r2SCAN+U+rVV10 predicts that DyCuO3 (space group Pnma) (remark: 4f levels left out) has a calculated Kane energy of the transition across the least direct gap of 0.49 eV and a calculated height of the onset of absorption above the band gap of 0.15 eV.
r²SCAN gives NiFe3YbSb12 (space group R-3, #148) a density of 8.14 g/cm³ and a cohesive energy of 3.15 eV/atom.